Computed values

formula  case  theory  quadrupole coupling eQVzz/h of ⁶⁹Ga [MHz]  net spin on the atom (in its Voronoi cell) [electrons]
gallium(III) nitride  As-on-N substitution paired with a Mn-on-Ga substitution, charge -1, spin 5/2, about C3v symmetry, nucleus: Ga with 4 N at 1.90 to 1.96 Å, 3.23 Å from the atom with the most spin, mean of 6 alike  r2SCAN on HSE06 geometries  -15.0  0.011